Calculations on a TiN(100) (Fm-3m)/Ir(100) (Fm-3m) junction with r2SCAN+rVV10 yield a work of separation per unit area of 3.23 J m⁻², a d_min (film–substrate) of 2.15 Å and a ΔΦ (TiN relative to Ir) of -2.91 eV.
With r2SCAN+rVV10, we obtain for a HfC(100) (Fm-3m)/NiTe2(0001) (P-3m1) junction, fit 2 a work of separation per unit area of 0.850 J m⁻², a d_min (film–substrate) of 2.28 Å and a ΔΦ (HfC relative to NiTe2) of -0.387 eV.